Computed values

According to PBE+D3(BJ), Janus SnSSe (P3m1) (remark: doubtful) has an ε$_{∞}$ (isotropic average) of 10.21. At the rev-vdW-DF2 level, Mo$_{2}$SeTe$_{3}$ (Imm2, #44) shows a formation energy per atom of -0.3 eV/atom.